First-principles data

transition-state theory on optB88-vdW//r2SCAN+rVV10 gives the reaction [C4H11O3Si]* + Ru(tmm)(CO)3 → [C4H11O3Si]Ru(tmm)(CO)2* + CO (Ru(tmm)(CO)3 = tricarbonyl(trimethylenemethane)ruthenium) at a full inhibitor layer of butyltrihydroxysilane (bound by Si(nBu)(OH)3 → SiC4H11O3* + H*; 2.8 per nm²), less one molecule per cell, on model SiOCH: methylated a-SiO₂, 2.8 Si-CH₃ nm⁻², 1.4 OH nm⁻² (1.45 nm² surface unit cell, gas-phase pressure of 10 Pa) (remark: not checked against measurements; an unconfirmed saddle; one patch of a glass that a learned potential made; the slab may have a lower form; with estimated vibrations) a Arrhenius activation energy of the reaction from the adsorbed state (250 °C) of 1.96 eV, a log10 of the rate constant of the reaction from the adsorbed state in s⁻¹ (250 °C) of -5.8, a log10 of the reverse rate constant in s⁻¹ (250 °C) of 8.2 and a log10 of the reaction probability per collision (250 °C) of -14.8.